Computed values

Nb3Ru (Pm-3n), +1% uniaxial strain along [111]
functional: r2SCAN meta-GGA
density of states within about 0.2 eV of the Fermi level: 0.669 states/eV per atom
energy relative to the unstrained cell: 0.846 meV/atom
uniaxial stress, positive in tension: 1.599 GPa

Sc3VCo4 (R-3m)
functional: SevenNet-0 (machine-learned potential)
bulk modulus: 151 GPa

PbLaPSe (R3m)
functional: mTASK
hole mass (harmonic mean over directions): 0.262 m_e

carbonyl sulphide (COS) (R3m)
functional: r2SCAN+D3(BJ)
volume: 20.8 Å³/atom

Rh₄Ru (R-3m)
functional: HSE06 hybrid DFT
calculated band gap: 0.00 eV

BiSF (P6₃mc)
functional: DFT-LDA
hole mass (harmonic mean over directions): 0.686 m_e

CsBaI3 (Cmcm)
functional: MACE-MPA-0 (machine-learned potential)
energy of formation: -1.86 eV/atom

TiGeO₄ (I-4)
functional: GW (G₀W₀@HSE06)
onset of strong absorption (10 per μm): 8.432 eV
reflectance at 589 nm: 4.160 %
refractive index at 589 nm: 1.512
extinction coefficient at 589 nm: 0.000
refractive index at 193 nm: 1.676
extinction coefficient at 193 nm: 0.000

LiCa₂AgCl₆ (R3), at 1.5 GPa
functional: N12
median energy of the optical transitions: 9.168 eV

Fe₃PtSi₄ (R3)
functional: rMS-RPBEl
net moment: 0.25 μB/atom

manganese tetraboride (MnB₄) (Pnnm), -0.75% uniaxial strain along [001]
functional: DFT (PBEsol)
density of states within about 0.2 eV of the Fermi level: 0.198 states/eV per atom
spin polarisation near the Fermi level: -11.96 %
largest spin moment on one atom: 0.541 μB
energy relative to the unstrained cell: 0.629 meV/atom
uniaxial stress, positive in tension: -3.476 GPa

Ti₄FeZn (P4/mmm)
functional: MACE-MPA-0 (machine-learned potential)
elastic constant C44: 92.66 GPa
Poisson's ratio (Hill average): 0.303
longitudinal speed of sound in a polycrystal: 6.231 km/s
transverse speed of sound in a polycrystal: 3.312 km/s
elastic Debye temperature: 442.4 K

Pt₂NiAgCo₈ (P2/m), -2% uniaxial strain along [010]
functional: BEEF-vdW
calculated band gap: 0.00 eV

Ge8H26Al2N4 (P-1)
functional: rSCAN
remark: doubtful: it includes the strain energy of another functional's geometry
energy of formation: -0.03 eV/atom

ordered ZnS₀.₇₅Te₀.₂₅ (R3m)
functional: TASK
calculated band gap: 1.60 eV

VInO₃ (P6₃/mmc)
functional: r2SCAN meta-GGA
density: 5.767 g/cm³
mean distance to the nearest neighbour: 2.090 Å
lattice constant a: 3.447 Å
lattice constant c: 11.96 Å
mean distance from the In site to its 5 nearest neighbours: 2.057 Å

dipotassium monoxide (K₂O), free-standing 2D crystal
functional: HSE06 hybrid DFT
calculated smallest direct gap: 1.515 eV

Be₂PbS₃ (P-3m1)
functional: HSE06 hybrid DFT
remark: doubtful: it includes the strain energy of another functional's geometry
energy of formation: -0.41 eV/atom

LaLuSc2Se6 (P3m1), -4.5% uniaxial strain along [1-100], other dimensions held
functional: DFT (PBEsol)
hole mass (harmonic mean over directions): 0.254 m_e
energy relative to the unstrained cell: 13.00 meV/atom
uniaxial stress, positive in tension: -3.793 GPa

TaZr₂C (Cmmm), on the lattice of TaTi2C
functional: PET-OMat-S (machine-learned potential)
bulk modulus: 271 GPa

MnGe₂ (I4/mmm)
functional: r2SCAN meta-GGA
density of states within about 0.2 eV of the Fermi level: 0.567 states/eV per atom
mean Fermi velocity: 6.029 10⁵ m/s
spin polarisation near the Fermi level: -25.15 %
largest spin moment on one atom: 3.406 μB

Na2AlH5 (P4/mmm)
functional: N12
static permittivity: 10.9

Ti3Co3Ge2Si (P-62m), -1% uniaxial strain along [11-20]
functional: DFT (PBEsol)
volume: 13.0 Å³/atom

ZrCo₂NiSi₅ (P3m1)
functional: MACE-MPA-0 (machine-learned potential)
bulk modulus: 162 GPa

MnTiF6 (Fm-3m)
functional: optB88-vdW
net moment: 0.62 μB/atom

C10H6As4O4 (Fmmm)
functional: r2SCAN meta-GGA
density of states within about 0.4 eV of the Fermi level: 0.054 states/eV per atom

Ga2S2Te (Immm)
functional: r2SCAN meta-GGA
energy of formation: -0.40 eV/atom

Pd₂CuSn (Pmmn)
functional: r2SCAN meta-GGA
volume: 15.4 Å³/atom

La₂Rh₄CoBi₃ (P-4m2)
functional: N12
volume: 21.4 Å³/atom

Ba₅Ga₅Sn (P-6m2), +2.4% biaxial strain in the (0001) plane
functional: SG4
calculated band gap: 0.00 eV

Fe₂NiAl₃ (P4/mmm)
functional: r2SCAN meta-GGA
density of states within about 0.2 eV of the Fermi level: 0.716 states/eV per atom
spin polarisation near the Fermi level: -65.48 %
largest spin moment on one atom: 0.584 μB

B-type yttrium sesquioxide
functional: DFT (PBEsol)
mean electron mass: 1.05 m_e